DFT results

crystal & symmetry & case & method & remark & result & experimental value \\
\hline
Sn$_3$Si$_4$Ge$_7$ & R3 & germanium-site carbon (site 2 of 3), sublattice concentration 1/14 & PET-OMat-S (machine-learned potential) & - & ΔE$_{sub}$ 2.0 eV & - \\
PuOsB$_2$ & Pnma & plutonium-site tantalum, sublattice concentration 1/8 & DFT-PBEsol & - & a-axis lattice constant 5.643 Å; lattice parameter b 5.296 Å; lattice parameter c 6.351 Å; ⟨d⟩ from the doped site to its 13 NNs 2.760 Å; lattice volume change on a per-atom basis -1.331 % & - \\
Sc$_2$TaNbO$_8$ & Immm & - & DFT-PBEsol & - & atomic volume 12 A^3/atom & - \\
Ta5WCN5 & No. 6 & neutral missing tantalum atom (site 5 of 5), 24-atom cell & r2SCAN+SOC & - & average DOS within approximately ±0.4 eV of the Fermi level 0.236 states/eV per atom & - \\
Ta3W2Mo & P4/mmm & (110) surface, 4.5 Å film & DFT-r2SCAN & - & average DOS within approximately ±0.2 eV of the Fermi level 1.232 states/eV per atom & - \\
CZSiS (Cu$_2$ZnSiS$_4$) & Pc & silicon-site germanium, sublattice concentration 1/4 & HISS & - & calculated widest gap in the density of states around E$_F$ 3.155 eV; calculated E$_{LUMO}$ − E$_{HOMO}$ 3.155 eV & undoped Cu2ZnSiS4 (α): band gap 3.0 eV (approximate value) \\
yttrium orthoscandate (YScO$_3$) & Pnma & (001)-oriented surface, 5.4 Å thick & DFT-PBEsol & - & conduction band minimum below the vacuum level 2.4 eV & - \\
Ag5SF4 & I4/m & (110) surface, 11.0 Å film & DFT-HSE06 & - & E$_{vac}$ − E$_F$ 7.6 eV & - \\
TaSiC$_2$(010) surface & Cm & 6.5 Å thick & SOGGA & doubtful & average DOS within approximately ±0.2 eV of the Fermi level 0.158 states/eV per atom & - \\
Fe$_5$Pt$_2$PdNi$_2$(110) surface & P4/mmm & 3.7 Å thick & DFT-HSE06 & - & average DOS within approximately ±0.2 eV of the Fermi level 0.378 states/eV per atom; spin polarisation near the Fermi level -34.83 %; maximum site-projected spin moment 3.489 Bohr magnetons & - \\
Co$_7$ReFe$_8$ & Fd$\bar{3}$m & long dopant–dopant distance & DFT-PBEsol & doubtful & E(pair) − E(isolated defects) 0.221 eV & - \\
rock-salt TaC & Fm-3m & Si substituting for C, 1 in 27 & DFT-PBEsol & - & ΔE$_{sub}$ 3.7 eV & - \\
cupric molybdate-III(010) surface & - & 9.7 Å thick & PET-OMat-S (machine-learned potential) & not the ground state & E$_{surf}$ 0.7 J m⁻² & - \\
Pd2Co3NiSn8 & P1 & - & DFT-PBEsol & - & bulk modulus B$_0$ 119 GPa & - \\
scheelite-type lutetium vanadate & - & lutetium-site yttrium, sublattice concentration 1/4 & DFT-r2SCAN & - & ΔE$_{sub}$ -0.2 eV & - \\
CaZnSbH & R3m & (11-20) surface, 8.6 Å film & BLYP+D3(BJ) & - & ionization potential 3.8 eV & - \\
Ti$_3$Pt$_3$Ge$_2$Si & P$\bar{6}$2m & - & PET-OMat-S (machine-learned potential) & - & isotropic shear modulus μ (Hill approximation) 56.41 GPa; Young's modulus (Voigt–Reuss–Hill average) 152.5 GPa; elastic tensor component C$_{11}$ 244.6 GPa; elastic tensor component C$_{12}$ 142.5 GPa; elastic tensor component C$_{13}$ 143.6 GPa; elastic tensor component C$_{33}$ 202.1 GPa & - \\
Ti2V11 & R-3m & neutral V vacancy (16-fold site), 52-atom cell & HSEsol & - & average DOS within approximately ±0.4 eV of the Fermi level 0.879 states/eV per atom & - \\
Hf$_2$Sb & I4/mmm & - & PET-OMat-S (machine-learned potential) & - & atomic volume 22 A^3/atom & - \\
Co2AgAl4 & R-3m & (11-20) surface, 5.6 Å film & DFT-r2SCAN & - & magnetic moment 0.4 μB per atom & - \\
Sc$_2$S & P6$_3$mc & neutral scandium vacancy (site 1 of 2), in the scandium-rich limit, using a cell of 24 atoms & DFT (LDA) & doubtful: it includes the strain energy of another functional's geometry & formation energy E$_f$ 2.3 eV & - \\
wolframite-type InVO4 & P2/c & Hg substituting for In, 1 in 4 & SOGGA11 & doubtful: the moment doesn't fit the electron count, so bands are partly filled on this k-mesh & calculated widest gap in the density of states around E$_F$ 1.533 eV; calculated E$_{LUMO}$ − E$_{HOMO}$ 0.000 eV & - \\
Mg$_2$Ga & P6$_3$/mmc & magnesium-site lithium, sublattice concentration 1/36 & DFT-r2SCAN & doubtful & ΔE$_{sub}$ -0.2 eV & - \\
W$_2$SnS$_4$Se$_2$ & - & neutral tungsten vacancy (next to 3 S and 3 Se) in a sheet, 27-atom simulation cell & LAK & - & calculated widest gap in the density of states around E$_F$ 0.510 eV; calculated E$_{LUMO}$ − E$_{HOMO}$ 0.510 eV & - \\